formula  space group  case  method  mean Bi 4f7/2 core-electron binding energy (CEBE) neglecting final-state effects [eV]  span of 4f7/2 core-level energies over all bismuth sites without final-state effects [eV]
BiMgCs  P4/nmm  element: Bi  r2SCAN, initial state alone  155.59  0.00